Computed values

* theta-Al2Cu (I4/mcm): TM formation energy per atom -0.14 eV atom⁻¹ [experimental value: formation enthalpy -9.75 kcal/mol, or -0.141 eV/atom (298 K)]
* trigonal MnS$_4$Se$_2$W$_2$ (P3m1): HSE12 (remark: not the ground state) largest single-site spin moment (m$_{max}$) 3.746 μ_B